DFT results

Calculations on a substitutional fluorine impurity (F_O) in amorphous In-Ga-Zn-O of composition In:Ga:Zn = 2:1:1 (O site, original bond lengths 1.87 Å (Ga), 2.05 Å (In), 2.14 Å (In)) with r²SCAN (remark: a learned potential made the glass; not checked against measurements; one site in one model) yield a Fermi level, counted upwards from the conduction band minimum, at which the ion takes two electrons and parts into a neutral O vacancy and a distant ion (charge +1) of 0.72 eV.

Calculations on a substitutional fluorine impurity (F_O) in amorphous In-Ga-Zn-O of composition In:Ga:Zn = 1:3:6 (averaged over sites) with DD-PBE0 (remark: a learned potential made the glass; not checked against measurements; some of the neutral vacancies are shallow in r2SCAN, and may ionise in a larger cell) yield a Fermi level, counted upwards from the conduction band minimum, at which the ion takes two electrons and parts into a neutral O vacancy and a distant ion (charge +1) of -0.13 eV.

Calculations on a substitutional fluorine impurity (F_O) in amorphous In-Ga-Zn-O of composition In:Ga:Zn = 10:1:1 (at the oxygen site whose three bonds to indium measured 2.09, 2.15 and 2.18 Å before defect formation) with HSE (remark: a learned potential made the glass; not checked against measurements; one site in one model) yield a Fermi level, counted upwards from the conduction band minimum, at which the ion takes two electrons and parts into a neutral O vacancy and a distant ion (charge +1) of 0.90 eV.

Calculations on F_O in amorphous In-Ga oxide (In:Ga = 1:5) (site: O, original first shell: 3 Ga at 1.91/2.06/2.07 Å + 1 In at 2.33 Å) with HSE (remark: a learned potential made the glass; not checked against measurements; one site in one model) yield a Fermi level, counted upwards from the conduction band minimum, at which the ion takes two electrons and parts into a neutral O vacancy and a distant ion (charge +1) of 0.57 eV.

With HISS, we obtain for F_O in amorphous Ga-Zn oxide (Ga:Zn = 1:5) (O site, original bond lengths 1.80 Å (Ga), 1.89 Å (Zn), 1.98 Å (Zn)) (remark: a learned potential made the glass; not checked against measurements; one site in one model) a Fermi level, counted upwards from the conduction band minimum, at which the ion takes two electrons and parts into a neutral O vacancy and a distant ion (charge +1) of 0.11 eV.

With HISS, we obtain for a substitutional fluorine impurity (F_O) in amorphous In-Ga-Zn-O of composition In:Ga:Zn = 3:1:2 (at the oxygen site whose three bonds to indium measured 2.09, 2.10 and 2.15 Å before defect formation) (remark: a learned potential made the glass; not checked against measurements; one site in one model) a Fermi level, counted upwards from the conduction band minimum, at which the ion takes two electrons and parts into a neutral O vacancy and a distant ion (charge +1) of 0.50 eV.

Calculations on a substitutional chlorine impurity (Cl_O) in amorphous In-Ga-Zn-O of composition In:Ga:Zn = 3:2:1 (O site, original bond lengths 1.84 Å (Ga), 2.08 Å (In), 2.11 Å (In)) with r²SCAN (remark: a learned potential made the glass; not checked against measurements; one site in one model; a lower form exists; it settled at another place or with other bonds; includes a lasting rearrangement of the glass) yield a Fermi level, counted upwards from the conduction band minimum, at which the ion takes two electrons and parts into a neutral O vacancy and a distant ion (charge +1) of 1.06 eV.

With r²SCAN, we obtain for the chlorine-on-oxygen substitutional defect in InGaZnO4 (amorphous) (fourfold-coordinated O site, originally 1.90 Å from Ga, 2.13 Å from Zn, 2.18 and 2.25 Å from two In) (remark: a learned potential made the glass; not checked against measurements; one site in one model; includes a lasting rearrangement of the glass) a Fermi level, counted upwards from the conduction band minimum, at which the ion takes two electrons and parts into a neutral O vacancy and a distant ion (charge +1) of 0.75 eV.

With DD-PBE0, we obtain for F on O's site in amorphous In-Ga-Zn oxide (In:Ga:Zn = 5:1:3) (at an O site originally bonded to Ga at 1.92 Å, Zn at 2.14 Å, In at 2.26 Å, In at 2.28 Å) (remark: a learned potential made the glass; not checked against measurements; one site in one model) a Fermi level, counted upwards from the conduction band minimum, at which the ion takes two electrons and parts into a neutral O vacancy and a distant ion (charge +1) of 0.61 eV.

With HSE, we obtain for Cl on O's site in amorphous Ga2O3 (at an O site originally bonded to Ga at 1.81 Å, Ga at 1.89 Å, Ga at 1.90 Å) (remark: a learned potential made the glass; not checked against measurements; one site in one model; includes a lasting rearrangement of the glass) a Fermi level, counted upwards from the conduction band minimum, at which the ion takes two electrons and parts into a neutral O vacancy and a distant ion (charge +1) of -0.35 eV.

With HSE06 (relaxed in HSE06), we obtain for a substitutional fluorine impurity (F_O) in amorphous In-Ga-Zn-O of composition In:Ga:Zn = 2:3:1 (O site, original bond lengths 1.87 Å (Ga), 2.12 Å (In), 2.14 Å (In)) (remark: a learned potential made the glass; not checked against measurements; one site in one model) a Fermi level, counted upwards from the conduction band minimum, at which the ion takes two electrons and parts into a neutral O vacancy and a distant ion (charge +1) of 0.28 eV.

With HSE06 (relaxed in HSE06), we obtain for F_O in amorphous In-Ga oxide (In:Ga = 1:2) (at an O site originally bonded to Ga at 1.79 Å, Ga at 1.83 Å) (remark: a learned potential made the glass; not checked against measurements; one site in one model; a lower form exists) a Fermi level, counted upwards from the conduction band minimum, at which the ion takes two electrons and parts into a neutral O vacancy and a distant ion (charge +1) of -0.19 eV.

Calculations on the fluorine-on-oxygen substitutional defect in In2O3 (amorphous) (site: O, original coordination: 4 In (2.15, 2.17, 2.20, 2.33 Å)) with DD-PBE0 (remark: a learned potential made the glass; not checked against measurements; one site in one model) yield a Fermi level, counted upwards from the conduction band minimum, at which the ion takes two electrons and parts into a neutral O vacancy and a distant ion (charge +1) of 0.63 eV.

With HSE06 (relaxed in HSE06), we obtain for F on O's site in amorphous Ga-Zn oxide (Ga:Zn = 5:1) (at an O site originally bonded to Ga at 1.81 Å, Ga at 1.84 Å, Zn at 2.08 Å) (remark: a learned potential made the glass; not checked against measurements; one site in one model) a Fermi level, counted upwards from the conduction band minimum, at which the ion takes two electrons and parts into a neutral O vacancy and a distant ion (charge +1) of -0.35 eV.

Calculations on F on O's site in amorphous In-Ga-Zn oxide (In:Ga:Zn = 1:4:1) (mean over sites) with HISS (remark: a learned potential made the glass; not checked against measurements; some of the neutral vacancies are shallow in r2SCAN, and may ionise in a larger cell) yield a Fermi level, counted upwards from the conduction band minimum, at which the ion takes two electrons and parts into a neutral O vacancy and a distant ion (charge +1) of -0.02 eV.

With HSE06 (relaxed in HSE06), we obtain for F on O's site in amorphous In-Ga-Zn oxide (In:Ga:Zn = 2:1:3) (at an O site originally bonded to Zn at 1.89 Å, In at 2.05 Å, In at 2.12 Å) (remark: a learned potential made the glass; not checked against measurements; one site in one model) a Fermi level, counted upwards from the conduction band minimum, at which the ion takes two electrons and parts into a neutral O vacancy and a distant ion (charge +1) of 0.92 eV.